Simulation summary

- YAsS (Pnma): DFT-r2SCAN elastic constant (C11) 169 GPa, elastic constant (C12) 38.4 GPa, elastic constant (C13) 40.0 GPa, elastic constant (C22) 182 GPa, elastic constant (C23) 57.4 GPa, elastic constant (C33) 170 GPa
- ordered TiGa0.5Al0.5 (P4/mmm): DFT-r2SCAN elastic constant (C11) 218 GPa, elastic constant (C12) 68.6 GPa, elastic constant (C13) 89.4 GPa, elastic constant (C33) 194 GPa, elastic constant (C44) 120 GPa, elastic constant (C66) 53.6 GPa